1. InGaZnO4 (space group R3m) doped with 3.1×10²¹ cm⁻³ Ta on 25% of the Ga sites, crystal with Ga and Zn in separate layers, periodic array of neutral dopants, at the undoped r2SCAN lattice, no spin-orbit coupling: TASK on r2SCAN geometries (remark: not checked against measurements) EF − EC (undoped host with the same number of electrons in jellium) 1.933 eV
2. GaN (P63mc) with Sn on 6.25% of the Ga sites (2.7×10²¹ cm⁻³), periodic array of neutral dopants, at the undoped r2SCAN lattice, no spin-orbit coupling: HSE06 on r2SCAN geometries (remark: not checked against measurements) electron Fermi energy (EF − Ec) from the unperturbed host band structure at the same carrier concentration 1.897 eV, DOS at the Fermi level in the rigid-band approximation (undoped host, same electron density) 3.6e+21 per eV per cm³